| crystal | system | method | remark | Cu 2p3/2 BE (vs. EF, one-point calibration to experiment) [eV] | copper 2p3/2 core-electron binding energy shift (ΔCEBE) from the same level in the substrate [eV] |
|---|---|---|---|---|---|
| bare Cu(111) | surface Cu atom (bonded to 9 Cu, and to Ga and I of the adsorbate; level with the adsorbate-free surface's top heavy atom) beside reacted GaI3 (split into GaI (on Cu) and 2 × I (on Cu)), coverage 1.14 per nm² | RPBE ΔSCF on r2SCAN+rVV10 geometries | its lab check passed, but had no case like this; other products may be lower | 932.79 | -0.02 |